First-principles data

[r2SCAN+U] CaFeO2Cl in C2/m, (001) surface plane, Cl termination above Ca: local moment on the iron atoms nearest the surface = 3.81 μB
[r2SCAN meta-GGA] Ba3Lu2O6 in I4/mmm, neutral V(O) defect, in the oxygen-rich limit, 4e position at fractional coordinates 0, 0, 0.3: ΔEf without atomic relaxation = 6.36 eV, ΔM_tot = 0.0 μB